crystal & space group & functional & result \\
\hline
C5H7BClNO2 & Pc & r²SCAN+rVV10 & mean Bader atomic volume of carbon 10.9 Å3; mean Bader atomic volume of hydrogen 4.2 Å3; mean Bader atomic volume of boron 1.9 Å3; mean Bader atomic volume of oxygen 18.3 Å3; mean Bader atomic volume of nitrogen 13.5 Å3; mean Bader atomic volume of chlorine 32.8 Å3 \\
AuF & Pnma & r²SCAN+rVV10 & mean Bader atomic volume of gold 17.9 Å3; mean Bader atomic volume of fluorine 11.4 Å3 \\
CuTi27P16 & Cm & r2SCAN meta-GGA & mean Bader atomic volume of titanium 11.1 Å3; mean Bader atomic volume of copper 13.4 Å3; mean Bader atomic volume of phosphorus 20.9 Å3 \\
Pt2RbS3 & R-3m & r2SCAN meta-GGA & mean Bader atomic volume of rubidium 29.2 Å3; mean Bader atomic volume of platinum 19.9 Å3; mean Bader atomic volume of sulfur 25.5 Å3 \\
PtTbP & P-6m2 & r2SCAN meta-GGA & mean Bader atomic volume of terbium 15.8 Å3; mean Bader atomic volume of platinum 22.7 Å3; mean Bader atomic volume of phosphorus 18.7 Å3 \\
Pd2Ni7Y3 & R-3m & r2SCAN meta-GGA & mean Bader atomic volume of yttrium 14.4 Å3; mean Bader atomic volume of nickel 14.5 Å3; mean Bader atomic volume of palladium 17.5 Å3 \\
Pt12MnY3 & P4/mmm & r2SCAN meta-GGA & mean Bader atomic volume of yttrium 12.1 Å3; mean Bader atomic volume of manganese 9.8 Å3; mean Bader atomic volume of platinum 18.4 Å3 \\
Sn4Cu4Zr3 & Immm & r2SCAN meta-GGA & mean Bader atomic volume of zirconium 16.5 Å3; mean Bader atomic volume of copper 14.9 Å3; mean Bader atomic volume of tin 23.8 Å3 \\
Cd3CeP3 & P63/mmc & r2SCAN meta-GGA & mean Bader atomic volume of cerium 20.9 Å3; mean Bader atomic volume of cadmium 21.6 Å3; mean Bader atomic volume of phosphorus 27.6 Å3 \\
CdK2RbCl5 & Immm & r²SCAN+rVV10 & mean Bader atomic volume of rubidium 30.7 Å3; mean Bader atomic volume of potassium 21.4 Å3; mean Bader atomic volume of cadmium 15.1 Å3; mean Bader atomic volume of chlorine 34.2 Å3 \\
BiTe2Br4 & P-1 & r²SCAN+rVV10 & mean Bader atomic volume of bismuth 22.4 Å3; mean Bader atomic volume of tellurium 36.1 Å3; mean Bader atomic volume of bromine 37.9 Å3 \\
GaAgMg4 & C2/m & r2SCAN meta-GGA & mean Bader atomic volume of magnesium 12.3 Å3; mean Bader atomic volume of silver 35.1 Å3; mean Bader atomic volume of gallium 34.3 Å3 \\